Calculated properties

Q: What does r2SCAN give for Cu3AgHg2Si2S8 (P1)?
A: The excess enthalpy over a mechanical mixture of Pmn21 Cu2HgSiS4 and Pmn21 Ag2HgSiS4 is 6.027 meV atom⁻¹.